First-principles data

Q: What does DFT (r2SCAN) give for Bi2NiRuTi2 [I-42d, no. 122]?
A: The Debye temperature from elastic constants is 288.0 K.

Task: estimate the MACE-MPA-0 (machine-learned potential) result for Al4InPAs4 [Imm2, no. 44].
Answer: Debye temperature from elastic constants 340.5 K